Calculated properties

Compound  Space group  System  Method  Remark  Substitution energy [eV]
W2Mo2SSe7  Pm  P substituting for Se (site 5 of 7), 1 in 14  r2SCAN+D3(BJ)  -  1.33
β-strontium disilicide  I4_1/amd  Ba replacing Sr, 1 in 10  rSCAN  doubtful: it includes the strain energy of another functional's geometry  0.19
Al4 As3 Sb1  Pmm2  Se replacing Sb, 1 in 4  SevenNet-0 (machine-learned potential)  -  -1.00
ZrTi2N3  P-3m1  Hf substituting for Zr, 1 in 4  revPBE  doubtful: it includes the strain energy of another functional's geometry  -0.01
CdTe  P3m1  As substituting for Te, 1 in 18  PBE+D3(BJ)  doubtful: it includes the strain energy of another functional's geometry  1.62
Mo1 Se1 Te1  P-6m2  Bi replacing Te, 1 in 8  optB88-vdW  doubtful: it includes the strain energy of another functional's geometry  1.27
C14 MgZn2  -  In replacing Mg, 1 in 12  PBEsol  doubtful  0.69
carborundum  Cm  Sb replacing Si (site 3 of 4), 1 in 16  PBEsol  -  4.04
Fe3Al  Fm-3m  Si substituting for Al, 1 in 8  PBEsol  -  -0.81
SrAl2Si2  P-3m1  Ga substituting for Si, 1 in 12  r2SCAN  doubtful: it includes the strain energy of another functional's geometry  0.45
Ga1 In2 Sb3  Pm  Te replacing Sb (site 2 of 6), 1 in 12  PET-OMAD-S (machine-learned potential)  -  -0.39
clausthalite (lead monoselenide)  -  Ga replacing Pb, 1 in 16  LDA  doubtful: it includes the strain energy of another functional's geometry  0.96
C1 Hf1 N2 Ti2  P3m1  Zr replacing Hf, 1 in 4  PET-OMat-S (machine-learned potential)  -  0.22
HCu2PO5  Pnnm  Cl substituting for O (site 2 of 4), 1 in 20  r2SCAN  doubtful: it includes the strain energy of another functional's geometry  2.44
S1 Se3 Sn2  P3m1  Nb replacing Sn (next to 6 Se), 1 in 8  r2SCAN  doubtful: it includes the strain energy of another functional's geometry  -1.00
Li1 S3 Sb1 Sr1  P2_1/c  Co replacing Li, 1 in 4  MACE-MPA-0 (machine-learned potential)  -  2.76